Computed values

Crystal & Case & Theory & Remark & Result \\
\hline
bare Co(0001) & reaction [C2H5O]* + Hf(NMe2)4 → NMe2* + [C2H5O]Hf(NMe2)3 (Hf(NMe2)4 = tetrakis(dimethylamido)hafnium) at a full inhibitor layer of ethanol (bound by EtOH → C2H5O* + ½ H2; 5.4 per nm²), less one molecule per cell,, 1.47 nm² cell & r²SCAN+rVV10 & an unconfirmed saddle; the reference layer relaxed to a lower form & reacting Hf-O distance at the transition state 3.28 Å; reacting Hf-N distance at the transition state 2.17 Å; reacting N-Co distance at the transition state 2.49 Å; reacting O-Co distance at the transition state 3.02 Å \\
clean Cu(111) & reaction [CHO2]* + HfCl4 → Cl* + [CHO2]HfCl3* at a full inhibitor layer of HCOOH (bound by HCOOH → CHO2* + ½ H2; 6.7 per nm²), simulation cell cross-section 1.48 nm² & r²SCAN+rVV10 & - & reacting Hf-O distance at the transition state 3.58 Å; reacting Hf-Cl distance at the transition state 3.15 Å; reacting Cl-Cu distance at the transition state 3.04 Å \\
w-CoO(0001) with a bridging OH density of 5.7 × 10¹⁴ cm⁻² (Co native oxide model) & reaction HfCl4 → HfCl3* + Cl* at a full inhibitor layer of aniline (bound by aniline + OH* → C6H6N* + H2O; 3.6 per nm²), less one molecule per cell,, simulation cell cross-section 1.40 nm² & r²SCAN+rVV10 & - & reacting Hf-O distance at the transition state 2.02 Å; reacting Cl-Co distance at the transition state 2.28 Å; reacting Hf-Cl distance at the transition state 3.27 Å \\
clean Ru(0001) & reaction [C2H3O2]* + Hf(NMe2)4 → NMe2* + [C2H3O2]Hf(NMe2)3* (Hf(NMe2)4 = tetrakis(dimethylamido)hafnium) at a full inhibitor layer of acetic acid (bound by AcOH → C2H3O2* + ½ H2; 7.6 per nm²), less one molecule per cell,, simulation cell cross-section 1.57 nm² & r²SCAN+rVV10 & - & reacting Hf-O distance at the transition state 2.12 Å; reacting Hf-N distance at the transition state 2.62 Å; reacting N-Ru distance at the transition state 2.87 Å \\